First-principles data

[r²SCAN] tetragonal SnGe2 (I41/amd), (001)-oriented surface, 18.0 Å film, hydrogen-capped: E_surf with the bulk solid and H2 molecules as reference states = 0.506 J m⁻²
[GGA-PBEsol] hexagonal diamond Si (P63/mmc), (10-11)-oriented surface, 4.4 Å film, hydrogen-capped: E_surf with the bulk solid and H2 molecules as reference states = 0.310 J m⁻²
[r²SCAN] SnGe4C (I-4m2), (100) surface, 3.8 Å film, hydrogen-capped: E_surf with the bulk solid and H2 molecules as reference states = -0.058 J m⁻²
[PET-OMAD-S (machine-learned potential)] orthorhombic ordered Ge0.25Si0.75 (Pmmn), (001)-oriented surface, 10.9 Å film, hydrogen-capped (remark: doubtful: the cell's symmetry or starting geometry may have kept it from a lower structure): E_surf with the bulk solid and H2 molecules as reference states = 0.497 J m⁻²
[optB88-vdW] orthorhombic ordered Sn0.5Ge0.25Si0.25 (Ama2), (100)-oriented surface, 8.5 Å film, hydrogen-capped (remark: doubtful: it includes the strain energy of another functional's geometry): E_surf with the bulk solid and H2 molecules as reference states = 0.276 J m⁻²
[GGA-PBEsol] Si3Ge2Sn (I-4m2), (100) surface, 8.0 Å film, hydrogen-capped: E_surf with the bulk solid and H2 molecules as reference states = 0.234 J m⁻²
[LDA] tetragonal Ge3Si2C (I-4m2), (100)-oriented surface, 7.4 Å film, hydrogen-capped (remark: doubtful: it includes the strain energy of another functional's geometry): E_surf with the bulk solid and H2 molecules as reference states = -0.275 J m⁻²
[mBEEF] GeSi5 (P21/m), (010) surface, 7.7 Å film, hydrogen-capped (remark: doubtful: it includes the strain energy of another functional's geometry): E_surf with the bulk solid and H2 molecules as reference states = 0.085 J m⁻²
[LDA] monoclinic Sn3GeSi2 (Cm), (010)-oriented surface, 8.5 Å film, hydrogen-capped (remark: doubtful: it includes the strain energy of another functional's geometry): E_surf with the bulk solid and H2 molecules as reference states = 0.117 J m⁻²
[r2SCAN+rVV10] monoclinic Ge5Si (P21), (100)-oriented surface, 11.8 Å film, hydrogen-capped (remark: doubtful: it includes the strain energy of another functional's geometry): E_surf with the bulk solid and H2 molecules as reference states = 0.392 J m⁻²
[LDA] monoclinic ordered Sn0.5Ge0.5 (P21), (001)-oriented surface, 15.1 Å film, hydrogen-capped (remark: doubtful: it includes the strain energy of another functional's geometry): E_surf with the bulk solid and H2 molecules as reference states = 0.446 J m⁻²
[r²SCAN] 4H-Ge, (10-11)-oriented surface, 4.2 Å film, hydrogen-capped: E_surf with the bulk solid and H2 molecules as reference states = 0.409 J m⁻²
[r2SCAN+SOC] orthorhombic ordered Sn0.25Ge0.75 (Pmm2), (110)-oriented surface, 10.6 Å film, hydrogen-capped (remark: doubtful: it includes the strain energy of another functional's geometry): E_surf with the bulk solid and H2 molecules as reference states = 0.443 J m⁻²
[GGA-PBEsol] Sn2GeSi2 (C2/m), (001) surface, 11.5 Å film, hydrogen-capped (remark: doubtful: the cell's symmetry or starting geometry may have kept it from a lower structure): E_surf with the bulk solid and H2 molecules as reference states = 0.662 J m⁻²
[r2SCAN+rVV10] orthorhombic ordered Sn0.25Si0.25Ge0.5 (Imm2), (110)-oriented surface, 11.8 Å film, hydrogen-capped (remark: doubtful: it includes the strain energy of another functional's geometry): E_surf with the bulk solid and H2 molecules as reference states = 0.421 J m⁻²
[vdW-DF] Ge4Si (C2/m), (100) surface, 5.7 Å film, hydrogen-capped (remark: doubtful: it includes the strain energy of another functional's geometry): E_surf with the bulk solid and H2 molecules as reference states = 0.439 J m⁻²
[SevenNet-0 (machine-learned potential)] SnSi2Ge3 (C2/m), (100) surface, 17.2 Å film, hydrogen-capped: E_surf with the bulk solid and H2 molecules as reference states = 0.408 J m⁻²
[HSE] orthorhombic ordered Si0.5Sn0.5 (Fmmm), (001)-oriented surface, 16.4 Å film, hydrogen-capped (remark: doubtful: it includes the strain energy of another functional's geometry): E_surf with the bulk solid and H2 molecules as reference states = 0.771 J m⁻²
[r²SCAN] monoclinic ordered Si0.5Ge0.5 (Cm), (010)-oriented surface, 5.9 Å film, hydrogen-capped: E_surf with the bulk solid and H2 molecules as reference states = 0.230 J m⁻²
[GGA-PBEsol] tetragonal ordered Ge0.75Si0.25 (I-42d), (110)-oriented surface, 11.9 Å film, hydrogen-capped: E_surf with the bulk solid and H2 molecules as reference states = 0.314 J m⁻²
[PET-OMat-S (machine-learned potential)] tetragonal Sn2SiGe3 (I-4m2), (100)-oriented surface, 6.3 Å film, hydrogen-capped: E_surf with the bulk solid and H2 molecules as reference states = 0.249 J m⁻²
[HSE] orthorhombic SnGe5 (Cmc21), (110)-oriented surface, 12.3 Å film, hydrogen-capped (remark: doubtful: it includes the strain energy of another functional's geometry): E_surf with the bulk solid and H2 molecules as reference states = 0.347 J m⁻²